r2SCAN meta-GGA run on amorphous mixed oxide of indium, gallium and zinc in the atomic proportions 4:1:1, O atom (bonded to 4 In; 3.13 Å from the defect) at an O vacancy holding one H (charge +1; as H on metal; the missing O was bonded to 4 In; nearest metals In at 2.1 Å, In at 2.2 Å, In at 2.3 Å, In at 2.8 Å and In at 3.8 Å) (remark: not checked against measurements; a learned potential made the glass; without the cell's charged background, about 0.2 eV higher per unit of positive charge; with the core hole its sign may differ) finished: initial-state ΔBE(O 1s) vs. the O mean in the defect-free film = 0.19 eV, defect-induced initial-state shift in the O 1s binding energy of the same atom = -0.03 eV
r2SCAN meta-GGA run on amorphous In-Zn mixed oxide with a molar In-to-Zn ratio of 5:1, O atom (bonded to 2 In and 2 Zn; 3.17 Å from the defect) at an O vacancy (charge +2; the missing O was bonded to 2 In and 1 Zn; nearest metals Zn at 2.3 Å, In at 2.3 Å, In at 2.5 Å, Zn at 3.0 Å and Zn at 3.1 Å) (remark: not checked against measurements; a learned potential made the glass; without the cell's charged background, about 0.2 eV higher per unit of positive charge; with the core hole its sign may differ) finished: initial-state ΔBE(O 1s) vs. the O mean in the defect-free film = -0.12 eV, defect-induced initial-state shift in the O 1s binding energy of the same atom = 0.04 eV